{"compound": "TaRh", "space_group": "Cmcm", "method": "PBEsol+DMFT", "largest paramagnetic-state d-shell local moment at long times [μ_B]": 0.044, "largest instantaneous d-electron local moment [μ_B]": 1.252, "effective mass enhancement": 1.033}
{"compound": "LaLu2In3", "space_group": "P4/mmm", "method": "r²SCAN", "remark": "without LO-TO splitting", "highest optical phonon frequency at Γ [cm-1]": 124}
{"compound": "Zn3Al2Se6", "space_group": "R3", "method": "r²SCAN", "enthalpy of formation [eV/atom]": -0.9}
{"compound": "Cs4AuI2Cl", "space_group": "P2/m", "method": "mBEEF", "remark": "doubtful", "average electron effective mass [m_0]": 0.74}
{"compound": "MgCd4Te5", "space_group": "I-4m2", "system": "-3% biaxial strain in the (001) plane, other dimensions held", "method": "AM05", "ΔE vs. the undeformed cell [meV atom⁻¹]": 17.30, "mean in-plane stress (negative in compression) [GPa]": -2.822}
{"compound": "AlInS2Se", "space_group": "Cc", "method": "HSE06", "calculated band gap E_g [eV]": 2.9}
{"compound": "HfSnS4", "space_group": "P-3m1", "system": "+1.5% biaxial strain in the (0001) plane", "method": "rev-vdW-DF2", "ΔE vs. the undeformed cell [meV atom⁻¹]": 4.713, "mean in-plane stress (negative in compression) [GPa]": 2.194}
{"compound": "In4Ga3Sb7", "space_group": "R3m", "method": "HISS", "calculated band gap E_g [eV]": 0.4}